orthorhombic Rb2LiNd(BO3)2 (space group Pbcm, orthorhombic) was studied in r2SCAN, where its mean Bader charge (Rb) equals 0.87 e, its mean Bader charge (Li) equals 0.89 e, its mean Bader charge (Nd) equals 2.24 e, its mean Bader charge (B) equals 2.38 e and its mean Bader charge (O) equals -1.60 e.